Calculated properties

Crystal, Case, Method, Remark, "E_seg (layer 6 → top layer), negative if favorable [eV]", "E_seg(6→2), negative = favourable [eV]", "E_seg (layer 6 → layer 3), negative if favorable [eV]", Segregation energy to the 4th atomic layer from the 6th (negative = energetically favored) [eV]
clean InSb(110), "neutral Al atom on In's site, 1.80 nm² cell", ωB97M-V//r2SCAN+rVV10, r2SCAN+rVV10 missed its lab check, 0.23, -0.02, -0.01, 0.00
clean (110) face of InP, "neutral Se atom on P's site, 1.47 nm² supercell", rev-vdW-DF2//r2SCAN+rVV10, r2SCAN+rVV10 missed its lab check, -0.86, -0.34, -0.19, -0.09